When tetragonal BeCdSi2P4 (space group I-4) is calculated with DFT-r2SCAN, the modulus of rigidity is 56 GPa and the Young's modulus is 139 GPa.

When orthorhombic KCdI3 (space group Pnma) (ion: Mn2+) is calculated with r²SCAN+U, scaled to measurement, the r2SCAN+U-derived photon energy of Mn(II) emission is 1.859 eV.

We ran DFT-r2SCAN on the S interstitial (S(i)) in tetragonal Ta3Ru5B2 (space group P4/mbm) and found that its E_b of one added S atom is -3.04 eV, its lattice volume expansion due to a single sulfur interstitial is 17.1 Å³ and its change in total magnetic moment of the cell on adding one S atom is 0.00 μB.

We ran DFT-r2SCAN on orthorhombic Ba3SnO4 (space group Pnma) and found that its V/N is 21.4 Å³ per atom.

When a (010)-oriented orthorhombic CuGeAsS surface (space group Pmn21) is calculated with DFT-r2SCAN, the surface formation energy is 0.41 J m-2.

We ran r²SCAN+rVV10 on orthorhombic SmBiS3 (space group Pnma) and found that its modulus of rigidity is 27 GPa and its Young's modulus is 70 GPa.

When the (10-12) surface of BaAg2SnS4 (space group P3121) is calculated with DFT-r2SCAN, the surface formation energy is 0.46 J m-2.

When monoclinic In7AlSe20 (space group Cm) is calculated with DFT-HSE06, the calculated band gap is 1.72 eV.